HISS+SOC predicts that Pd4W (#87) has a density of states N(E) averaged over approximately EF ± 0.2 eV of 0.487 states/eV per atom.
vdW-DF-C09 gives PtV3N (100) (#12) (13.2 Å slab) a density of states N(E) averaged over approximately EF ± 0.2 eV of 0.890 states/eV per atom.
HISS predicts that the (110) surface of ThSi2-type YSi2 (I41/amd) (13.8 Å film) has a density of states N(E) averaged over approximately EF ± 0.2 eV of 0.358 states/eV per atom.
DFT (r2SCAN) gives Au5Pd4 (#71) a density of states N(E) averaged over approximately EF ± 0.2 eV of 0.503 states/eV per atom.
r2SCAN+rVV10 gives Pt6FeV2 (10-10) (#189) (19.1 Å slab) (remark: not the ground state) a density of states N(E) averaged over approximately EF ± 0.2 eV of 0.744 states/eV per atom, a DOS spin polarization near EF of 6.04 % and a maximum atom-resolved spin moment of 3.417 μB.
DFT (LDA) gives a (11-20)-oriented slab of CoFeMn2 (ca. 7 Å thick, outermost manganese exchanged for titanium) (remark: doubtful) a density of states N(E) averaged over approximately EF ± 0.2 eV of 1.476 states/eV per atom, a DOS spin polarization near EF of -2.91 % and a maximum atom-resolved spin moment of 2.615 μB.
DFT (r2SCAN) gives Ti2CSb (P63/mmc) a density of states N(E) averaged over approximately EF ± 0.2 eV of 0.659 states/eV per atom.
rVV10 gives MnTiS4 (#10) a density of states N(E) averaged over approximately EF ± 0.2 eV of 0.198 states/eV per atom, a DOS spin polarization near EF of -35.50 %, a GH of 16.72 GPa, an E_Hill of 43.63 GPa, a maximum atom-resolved spin moment of 2.718 μB and a Hill-averaged Poisson ratio of 0.304.
rMS-RPBEl predicts that NiBaSi (100) (#129) (12.0 Å slab) has a density of states N(E) averaged over approximately EF ± 0.2 eV of 0.778 states/eV per atom.
vdW-DF-cx predicts that a (0001) film of Mg4IrCu2 (about 14 Å thick (on the ordered crystal's own axes)) has a density of states N(E) averaged over approximately EF ± 0.2 eV of 0.560 states/eV per atom.
mBEEF gives Pt4Ru5 (001) (#139) (7.6 Å slab) (remark: doubtful) a density of states N(E) averaged over approximately EF ± 0.2 eV of 1.105 states/eV per atom.
r2SCAN+rVV10 predicts that the (110) surface of Fe5CoNi4 (P4/mmm) (5.2 Å film) has a density of states N(E) averaged over approximately EF ± 0.2 eV of 0.834 states/eV per atom and a maximum atom-resolved spin moment of 3.273 μB.
SG4 predicts that Al4Ni5Sc (110) (#123) (8.2 Å slab) has a density of states N(E) averaged over approximately EF ± 0.2 eV of 0.552 states/eV per atom.
hybrid DFT (HSE06) gives SnTe2 (11-20) (#164) (10.7 Å slab) a density of states N(E) averaged over approximately EF ± 0.2 eV of 0.488 states/eV per atom.
DFT (PBEsol) gives GaNi8Pt2 (110) (#12) (6.9 Å slab) a density of states N(E) averaged over approximately EF ± 0.2 eV of 1.496 states/eV per atom, a DOS spin polarization near EF of -59.77 % and a maximum atom-resolved spin moment of 0.602 μB.
WC predicts that RuTaGe (#187) has a density of states N(E) averaged over approximately EF ± 0.2 eV of 0.498 states/eV per atom and an average Fermi velocity of 5.866 10⁵ m/s.